Computed values

Task: estimate the harmonic transition-state theory on r²SCAN+rVV10//rev-vdW-DF2 result for the elementary step Ta(NH)F5* → Ta(NH)F4* + F* on the N-terminated (10-11) surface of ε-phase TaN (remark: the same calculation in rev-vdW-DF2 missed its lab check on barriers).
Answer: log10 of the forward rate constant in s⁻¹ (200 °C) 11.5, log10 of the forward rate constant in s⁻¹ (300 °C) 11.8, log10 of the forward rate constant in s⁻¹ (400 °C) 11.9 and log10 of the backward rate constant in s⁻¹ (300 °C, per site at unit coverages) 1.3

Task: estimate the HSE06-D3(BJ)//r²SCAN+rVV10 with a CCSD(T) cluster correction result for the etch step (*O)3SiF + H2O(g) → (*O)2SiF(OH) + *OH (H2O breaking the Si-O back bond; once the site has reacted with 1 HF) on siloxane-terminated α-quartz SiO2(0001), bare (1.44 nm² cell) (remark: not checked against measurements).
Answer: adsorption energy before reaction (negative if bound) -0.24 eV and reaction energy (from the separated reactants to the product) 0.20 eV

Task: estimate the rev-vdW-DF2 result for splitting of CF3C(O)2CC(CF3)O* into co-products CC(CF3)O* and CF3C(O)O* on the (100) face of rhodium (remark: this method missed its lab check).
Answer: activation barrier from the adsorbed reactant 0.66 eV

Q: What does HISS give for copper incorporated on the silicon sublattice in 3C-SiC (net spin 2 μB at charge -1 and 1 μB at charge -2) (remark: the spin is unsure)?
A: The mass-weighted displacement ΔQ between the charge states (-1/-2) is 0.78 amu^½ Å and the largest displacement of an atom between the charge states (-1/-2) is 0.06 Å.

Q: What does RPBE on r²SCAN geometries give for rhodium diffusion via vacancies in cubic NbC (Fm-3m, No. 225) (on Nb's site, paired with a vacancy of Nb) (remark: not checked against measurements; the ideal crystal is unstable in this method)?
A: The solute-vacancy binding energy (positive if they attract) is 0.23 eV.

Task: estimate the LAK with a full core hole on r²SCAN geometries result for an O atom (of a hydroxyl; neighbours Zn at 1.98 Å (which has 4 O), In at 2.17 Å (6 O), Zn at 2.19 Å (5 O); H at 1.013 Å; 1.01 Å from the defect) at interstitial H (charge +1; as a hydroxyl; nearest metals Zn at 2.4 Å, Zn at 2.5 Å, In at 2.5 Å, Ga at 2.7 Å and In at 2.7 Å) in amorphous In-Ga-Zn-O (In:Ga:Zn = 2:1:3) (1 eV broadening, energy scale calibrated to ZnO's measured peak) (remark: such values missed their lab check; a learned potential made the glass; includes a lasting rearrangement of the glass).
Answer: onset of the O K-edge absorption (where the cross-section reaches 0.25 Mb) 533.29 eV, centroid of the O K-edge absorption (over 528 to 548 eV) 539.73 eV, peak energy of the O K-edge absorption (1st of 3 peaks) 534.7 eV, peak energy of the O K-edge absorption (2nd of 3 peaks) 537.8 eV and peak energy of the O K-edge absorption (3rd of 3 peaks) 540.6 eV

Q: What does HSE06 ΔSCF give for an O atom (bonded to 1 Si at 1.63 Å and 1 Hf at 2.08 Å with an angle of 131°; 2.0 Å from the defect's centre; 0.9 Å into the amorphous HfO2 from the interface) at a Si vacancy (charge 0; 0.4 Å into the Si from the interface) in a stack of (001)Si/HfO2 structure (remark: atoms' shifts narrowly missed their lab check; one small model of the interface)?
A: The core-level O 1s binding-energy shift (relative to the same atom without the defect) is -1.58 eV.

Q: What does HSE06 ΔSCF on r²SCAN+rVV10 geometries give for a surface O atom (bonded to 2 Hf, and to Ta of the adsorbate; 0.1 Å above the adsorbate-free surface's top heavy atom) beside intact adsorbed Ta(NMe2)5 on bare monoclinic HfO2(-111) (coverage 0.76 per nm²) (remark: its lab check passed, but had no case like this; partly dissociated, with a bond stretched by over 18%)?
A: The core-level O 1s binding energy (from the vacuum level of the adsorbate-free surface, calibrated to one measured line) is 535.22 eV and the core-level O 1s binding-energy shift (relative to the substrate's own line) is -0.26 eV.

Q: What does PBE0-D3(BJ)/SMD//B3LYP-D4 with no outer waters and a literature proton hydration energy give for the aqueous equilibrium [Ru(CH2N5)(H2O)5]⁺ ⇌ [Ru(CH2N5)(OH)(H2O)4] + H⁺ (ligand, in any protonation state: 5-aminotetrazolate) (remark: the same calculation in ωB97M-V/SMD missed its lab check; the method's mean absolute error on like measurements is 4.1 log units)?
A: The pKa at 25 °C is 12.5.

Q: What does RPBE give for cubic NbN (Fm-3m, No. 225) (in biaxial tension in (110), equal strains in the plane, free along its normal) (remark: not checked against measurements; in r2SCAN the structure is unstable, or nearly so, even before it's strained; earlier instabilities weren't tested)?
A: The ideal biaxial strength (first peak of the true stress) is 51.9 GPa and the engineering biaxial strain at the peak stress is 26 %.

Task: estimate the PBEsol on HSE06 geometries result for fluorine incorporated on the oxygen sublattice neighboring fluorine incorporated on the oxygen sublattice in sinoite (Si2N2O) (charge -1, spin 1/2, about Cs symmetry, nucleus: Si with 1 O at 1.64 Å and 3 N at 1.72 to 1.73 Å, 3.03 Å from the atom with the most spin, mean of 2 alike) (remark: this charge is never the stable one; the isotropic part lacks core polarization).
Answer: isotropic ²⁹Si hyperfine coupling a -33.7 MHz and axial ²⁹Si hyperfine coupling b (A∥ = a + 2b) -1.74 MHz

Task: estimate the rev-vdW-DF2 with spin-orbit coupling result for a bilayer of GaSe-type Ga2SSe (S-Ga-Ga-Se from the bottom) on H-MoTe2 in AbA BaaB stacking (sites lettered from the bottom, anions in capitals, strained to a common lattice) (remark: not checked against measurements).
Answer: theoretical band gap 0.85 eV